DFT results

B3LYP-D4/C-PCM run on intermediate in the aqueous cleavage of the Si-F bond of Si(OH)3-F by acid hydrolysis with H3O⁺, no further explicit waters, etchant at 1 mol/L, associative path; at this point: adduct finished: Si–F(leaving group) distance = 1.611 Å